First-principles data

Calculations on the etch step (*O)SiF3 + H2O(g) → *OH + SiF3(OH)(g) (H2O breaking the last Si-O back bond; once the site has reacted with 2 HF) on NH₂-terminated α-cristobalite SiO₂(101) at 4.9 NH₂ nm⁻² (in-plane cell area of 1.63 nm²) with transition-state theory on HSE06-D3(BJ)//r²SCAN+rVV10 with a ωB97M-V cluster correction (remark: r2SCAN+rVV10 missed its lab check on barriers; the surface is metastable, as it has a lower form) yield a log₁₀[r(1 Torr, 25 °C)/s⁻¹] for reaction from the gas phase (r per free site) of -11.9, a log₁₀[r(1 Torr, 250 °C)/s⁻¹] for reaction from the gas phase (r per free site) of -6.3, a log₁₀[r(1 Torr, 600 °C)/s⁻¹] for reaction from the gas phase (r per free site) of -3.3, a log₁₀ of the surface reaction rate constant k (s⁻¹) from the adsorbed state at 25 °C of -8.1, a log₁₀ of the surface reaction rate constant k (s⁻¹) from the adsorbed state at 250 °C of 0.9 and a log₁₀ of the surface reaction rate constant k (s⁻¹) from the adsorbed state at 600 °C of 5.8. With r2SCAN, we obtain for a recoiling F atom in AlF3 (α-AlF3 structure, bonded to 2 Al, 176-atom cell at 0 K, kicked along [0.86 0.14 -1 0.32], 29° from pointing at a bonded neighbour, on a line that passes 0.9 Å from the Al atom 1.6 Å ahead, one trajectory after a recoil of 29.7 eV) (remark: not checked against measurements) a maximum potential energy along the trajectory relative to the perfect crystal of 19.44 eV. With r²SCAN-D4//ωB97X-D3(BJ), we obtain for the reactant complex of the gas-phase oxidative addition Ru(acac)2(CO) + SiH2Cl2 → RuH(SiHCl2)(acac)2(CO) (singlet; acac: acetylacetonate) (remark: not checked against measurements) a H(298 K) − ΣH(free reactants, 298 K) of -47.2 kJ/mol. Calculations on the surface reaction AlI₃* → AlI₂* + I* over NiAl(110) (Al/Ni termination) at an acac coverage of 2.4 per nm² (1.64 nm² cell, acac: acetylacetonate) with harmonic transition-state theory on rev-vdW-DF2 (remark: this method missed its lab check on clean surfaces' barriers; it may split as it lands; the saddle has no imaginary mode on a rigid slab; DFT didn't follow the whole path; may be too fast, as any rise to the separated fragments isn't counted) yield a log10(k1/s⁻¹), forward step, T = 200 °C of 11.8, a log10(k1/s⁻¹), forward step, T = 300 °C of 11.8 and a log10(k1/s⁻¹), forward step, T = 400 °C of 11.9. Calculations on gaseous Rh(O)H2 (name: dihydridooxorhodium) with G0W0@ωB97X-D3(BJ)//ωB97X-D3(BJ) (remark: not checked against measurements) yield a binding energy of occupied level 7, counted from the highest, with levels of like energy grouped of 12.6 eV, a binding energy of occupied level 8, counted from the highest, with levels of like energy grouped of 12.8 eV, a binding energy of occupied level 9, counted from the highest, with levels of like energy grouped of 13.2 eV, a binding energy of occupied level 10, counted from the highest, with levels of like energy grouped of 14.1 eV, a binding energy of occupied level 11, counted from the highest, with levels of like energy grouped of 14.2 eV and a binding energy of occupied level 12, counted from the highest, with levels of like energy grouped of 14.5 eV. With r2SCAN, we obtain for Ptᵢ in β-MoSi₂ (P6₂22) a closest platinum–silicon distance, charge state 0 of 2.18 Å. Calculations on Co adatom at a close-packed Pd(100) step with RPBE (remark: the slab's magnetism may be an artefact) yield a relative energy of the lower-edge step site (terrace = 0) of -0.296 eV. Calculations on La on Al's site next to Y on Al's site in alpha-Al2O3 (R-3c) (charge +2, spin 1, about C1 symmetry, nucleus: O with 3 Al at 1.87 to 2.01 Å and 1 O at 2.11 Å, with the most spin) with HSE06 yield a p-projected spin magnetization within the atom's PAW sphere of 0.498 electrons. With HSE06, we obtain for an N vacancy near the interface of HfO2 on GaN(0001) (1.5 Å into the GaN from interface 1, the Ga face, (0001), of GaN against HfO2) (remark: one site in one model; one charge is only metastable; the defect moves or rebonds away from this site; includes a wider rearrangement of the stack; this method missed its lab check) an ε(+1/0) − E_VBM, GaN of 4.71 eV and an ε(+1/-1) − E_VBM, GaN of 3.67 eV. Calculations on the reaction Ga(C2H5)3(g) → Ga(C2H5)2* + C2H5* (dissociative adsorption) at two atoms of one trimer (bare As and bare As) on clean InAs(111)B-(2×2) surface (surface supercell of 1.92 nm²) with r²SCAN+rVV10 yield a ΔE_ZPE of the intrinsic activation barrier (adsorbed state → TS) of 0.01 eV, a ΔZPE of the transition state relative to the separated reactants of 0.01 eV and a ZPE shift of the initial-state adsorption energy (before reaction) of 0.00 eV. Calculations on a surface Ga atom (bonded to 2 As, and to F and N of the adsorbate; 0.2 Å below the adsorbate-free surface's top heavy atom) beside reacted NF3 (split into FN (on As and Ga) and 2 × F (on Ga)) on GaAs(110) (clean surface) (adsorption density 0.74 nm⁻²) with HSE06 ΔSCF on r²SCAN+rVV10 geometries (remark: its lab check passed, but had no case like this; its calibration, in a metal, may not carry over; other products may be lower) yield a Ga 2p3/2 core-level binding energy (CLBE, from the surface's pre-adsorption vacuum level, aligned to one measured peak) of 1121.79 eV. Calculations on Si–N bond cleavage in Si(NHSiH₃)(NH₂)₂-NHSiH₃ (a silicon nitride cluster model) by HF₂⁻ with NH₄⁺ in aqueous solution (associative reaction path, 1 M etchant as a preformed complex, 3 added explicit waters) with PBE0-D3(BJ)/SMD//B3LYP-D4 (remark: this method missed its lab check; in ωB97M-V/SMD it lies below a neighboring minimum, so is no barrier from that side) yield a ΔG(TS4) vs. separated reactants (H transfer, 25 °C) of -19.5 kJ/mol. With HSE06, we obtain for interstitial H (charge 0; as a hydroxyl; nearest metals Ga at 2.1 Å, Ga at 2.5 Å, Ga at 2.6 Å, Ga at 3.0 Å and Ga at 3.0 Å) in am-Ga₂O₃ (remark: not checked against measurements; a learned potential made the glass; it may ionize in a larger cell) an E(q) − ½[E(q−1) + E(q+1)], positive when this form is never stable, hydride only at -1 of 1.23 eV. Calculations on the etch step (*O)2(*SiCl)SiCl + Cl(g) → (*O)(*SiCl)SiCl2 + *O• (Cl• breaking the Si-O back bond, from the Si side; O inserted in two of its back bonds) on Si(100)-(2×1), with one Cl on each dimer atom (1.18 nm² cell) with HSE06-D3(BJ)//r²SCAN+rVV10 (remark: not checked against measurements; other bonds change too; without the halogen atom's spin-orbit coupling) yield a reaction energy from the separated reactants to the product of -1.88 eV. With HSE06 on r²SCAN+rVV10 geometries, we obtain for the AbbA BaC-stacked HfSSe/GaSe heterobilayer with HfSSe on top, ordered S-Hf-Se from the bottom (atomic planes listed from the bottom, A/B/C for anions, layers strained to share one in-plane unit cell) (remark: not checked against measurements) a computed band gap of 1.51 eV. With RPBE//rev-vdW-DF2, we obtain for cyclo[C(CHCH₂)CHCHCHCH](ads) → cyclo[C(CHCH)CHCHCHCH](ads) + H(ads) on Ni/Si-terminated NiSi(010), axes ordered b < a < c a reaction barrier measured from the adsorbed reactant of 1.85 eV.